Calculated properties

1. AsCoNiO6 in P-31c: r²SCAN+U (remark: has imaginary modes; without LO-TO splitting) maximum zone-center phonon frequency (no LO-TO splitting) 709 cm⁻¹
2. MoOF in P3m1: r²SCAN+U+rVV10 (remark: without LO-TO splitting) maximum zone-center phonon frequency (no LO-TO splitting) 509 cm⁻¹
3. Tb3CuSnS7 in P63: r²SCAN (remark: without LO-TO splitting) maximum zone-center phonon frequency (no LO-TO splitting) 388 cm⁻¹
4. Al18Mg3V2 in Fd-3m: r²SCAN (remark: without LO-TO splitting) maximum zone-center phonon frequency (no LO-TO splitting) 423 cm⁻¹
5. O6Se2Y in P2_1/c: r²SCAN (remark: without LO-TO splitting) maximum zone-center phonon frequency (no LO-TO splitting) 845 cm⁻¹
6. calcium phosphinate in C2/c: r²SCAN+rVV10 (remark: without LO-TO splitting) maximum zone-center phonon frequency (no LO-TO splitting) 2434 cm⁻¹
7. dilithium oxalate in P2_1/c: r²SCAN (remark: without LO-TO splitting) maximum zone-center phonon frequency (no LO-TO splitting) 1776 cm⁻¹
8. LaBiO2S in P21/m: r²SCAN (remark: without LO-TO splitting) maximum zone-center phonon frequency (no LO-TO splitting) 461 cm⁻¹